First-principles data

crystal; space group; system; theory; result
orthorhombic VGaGe; Fdd2; -; DFT (r2SCAN); "D_calc 7.27 g cm⁻³; decomposition energy ΔE_d (compound minus competing phases) 98 meV atom⁻¹; cohesive energy (E_coh) 3.98 eV atom⁻¹; Fermi-level density of states 0.30 per eV per atom"
orthorhombic ScGe₄; Cmcm; non-spin-polarized; DFT (r2SCAN); "D_calc 6.00 g cm⁻³; cohesive energy (E_coh) 4.10 eV atom⁻¹; Fermi-level density of states 0.359 per eV per atom"
trigonal Y₃Be₂B₄; P3̄m1; -; r²SCAN+rVV10; "D_calc 4.50 g cm⁻³; cohesive energy (E_coh) 5.46 eV atom⁻¹; Fermi-level density of states 0.402 per eV per atom"
monoclinic GdZn₂RuN₁₆H₃₂Cl₈; P2/m; -; r²SCAN+rVV10; "D_calc 2.67 g cm⁻³; decomposition energy ΔE_d (compound minus competing phases) 187 meV atom⁻¹; cohesive energy (E_coh) 3.42 eV atom⁻¹"
orthorhombic LiZn₃S₃Cl; Pmn2₁; -; r²SCAN+rVV10; "D_calc 3.54 g cm⁻³; decomposition energy ΔE_d (compound minus competing phases) 43 meV atom⁻¹; cohesive energy (E_coh) 3.36 eV atom⁻¹"
cubic Ti₃TaNi₁₂; Im3̄m; -; DFT (r2SCAN); "D_calc 9.22 g cm⁻³; decomposition energy ΔE_d (compound minus competing phases) 53 meV atom⁻¹; cohesive energy (E_coh) 5.25 eV atom⁻¹; Fermi-level density of states 0.69 per eV per atom"
triclinic LiCu₁₅InB₁₅S₃₂; P1; -; B3LYP; "D_calc 3.85 g cm⁻³; decomposition energy ΔE_d (compound minus competing phases) 78 meV atom⁻¹"
tetragonal CsNiCuP₂; I4̄m2; -; DFT (r2SCAN); "D_calc 4.88 g cm⁻³; decomposition energy ΔE_d (compound minus competing phases) 100 meV atom⁻¹; cohesive energy (E_coh) 3.58 eV atom⁻¹; Fermi-level density of states 0.59 per eV per atom"